Q: What does SevenNet-l3i5 (machine-learned potential) give for AgLaPdPtAl2 in P2/m (1/1 superlattice)?
A: The bulk modulus is 100 GPa.

Q: What does DFT-r2SCAN give for RuWO4 in P-421m (2 + 2 superlattice)?
A: The bulk modulus is 280 GPa.

Task: estimate the PET-OMat-S (machine-learned potential) result for Hf3Nb3Sn2 in R32 (1 + 1 superlattice).
Answer: bulk modulus 124 GPa

Q: What does DFT-HSE06 give for hcp Au in P63/mmc?
A: The bulk modulus is 147 GPa.
Experiment gives Au (fcc, Fm-3m) a bulk modulus of 173.2 GPa (293 K).